Computed values

Within r2SCAN, monoclinic Bi₂YS₄I in C2/m (remark: doubtful: it relaxed to a cell whose proportions differ from the given one's by over 8%) is found to have a volume of 28 Å³ per atom. Mo2Re2S3Te5 in P3m1 (at 2 GPa) was studied in HSE06, where its net moment equals 0.1 μB per atom. Within PBEsol, monoclinic LaPtAl in C2/m (at the lattice parameters of LaNiAl) is found to have a bulk modulus of 118 GPa. Within PBEsol, Ti3Cu4 in I4/mmm is found to have a net moment of 0.1 μB per atom. monoclinic Pd₈Ge₂Bi in C2/m was studied in PBEsol, where its energy of formation equals -0.4 eV per atom. Within PBEsol, cubic Mn₄Rh₄CoIr₃Si₄ in P-43m is found to have a net moment of 1.2 μB per atom. Within HSE06, monoclinic Er₂Zr₂O₇ in C2/m is found to have a largest spin moment on one atom of 2.955 μB. γ''-NbNi3 in I4/mmm (+0.75% biaxial strain in the (001) plane) was studied in AM05, where its density of states within about 0.2 eV of the Fermi level equals 0.430 states/eV per atom and its mean Fermi velocity equals 3.956 10⁵ m/s. tetragonal Fe₅GaIn₂ in P4/mmm was studied in PBEsol+DMFT, where its largest lasting moment of a d shell in the paramagnet equals 2.609 μB and its largest instantaneous moment of a d shell equals 2.793 μB. Measurements on unstrained La4Ti3O12 (12R, R-3) find a = 5.551, c = 26.178 Å. rhombohedral La₄Ti₃O₁₂ in R-3 ((0001) biaxial strain, ε = +0.8%) was studied in r2SCAN, where its lattice constant a equals 5.610 Å, its lattice constant c equals 26.04 Å, its density equals 6.256 g/cm³, its mean distance to the nearest neighbour equals 2.030 Å, its shortest distance from Ti to its first shell of neighbours equals 1.874 Å and its longest distance from Ti to its first shell of neighbours equals 2.110 Å. Within TASK, NaBaVF6 in P312 (+0.5% biaxial strain in the (0001) plane) is found to have a net moment of 0.2 μB per atom. Within r2SCAN, W11Ru in Immm is found to have a density of states within about 0.4 eV of the Fermi level of 0.627 states/eV per atom. Within GFN1-xTB (tight binding), tetragonal CSi₄ in I4₁/amd is found to have a shear modulus (Hill average) of 60.55 GPa, a Young's modulus (Hill average) of 155.3 GPa, an elastic constant C11 of 209.1 GPa, an elastic constant C12 of 65.34 GPa, an elastic constant C13 of 87.44 GPa and an elastic constant C33 of 175.1 GPa. monoclinic Co₂PtNi₈ in C2/m was studied in MACE-MPA-0 (machine-learned potential), where its volume equals 11 Å³ per atom. Within r2SCAN+D4, orthorhombic CuInSbTe₄ in Imma is found to have an energy of formation of -0.2 eV per atom. In the lab, Al (fcc, Fm-3m) at ambient pressure shows a density of 2.7 g/cm³. Within r2SCAN, hcp aluminium (5 GPa) is found to have a density of 2.952 g/cm³, a mean distance to the nearest neighbour of 2.774 Å and a shortest distance from Al to another atom of 2.774 Å. Within PBEsol, PdP2 in Pa-3 (on the lattice of NiP2) is found to have a bulk modulus of 332 GPa. Within SevenNet-0 (machine-learned potential), CoSn in Pm-3m is found to have a longitudinal speed of sound in a polycrystal of 3.893 km/s, a transverse speed of sound in a polycrystal of 0.907 km/s and an elastic Debye temperature of 123.8 K. triclinic C₁₉H₁₄F₆N₂ in P-1 (1.5 GPa) was studied in r2SCAN+D3(BJ) (remark: doubtful: the cell isn't fully relaxed), where its hole mass (harmonic mean over directions) equals 3.609 m_e. Within rev-vdW-DF2, orthorhombic MoRu₃Ni₂ in Amm2 (under uniaxial strain of -2% in the [100] direction) is found to have a density of states within about 0.2 eV of the Fermi level of 1.041 states/eV per atom, an energy relative to the unstrained cell of 6.927 meV/atom and a uniaxial stress, positive in tension of -8.349 GPa. trigonal Mg₂PbS₃ in P-3m1 was studied in PBEsol, where its energy of formation equals -1.1 eV per atom. trigonal Cs₂La₂TeSe₃ in P3m1 was studied in B3LYP, where its computed smallest direct gap equals 3.354 eV. Within PBEsol, orthorhombic Ba₂Sr₂Se₃Te in Pmmm ((001) biaxial strain, ε = -1%) is found to have a mean electron mass of 0.36 electron masses. Within MS2, trigonal YGaN₂ in P-3m1 is found to have an onset of strong absorption (10 per μm) of 1.849 eV, a reflectance at 589 nm of 30.74 %, a refractive index at 589 nm of 3.361, an extinction coefficient at 589 nm of 0.626, a refractive index at 193 nm of 2.332 and an extinction coefficient at 193 nm of 1.603.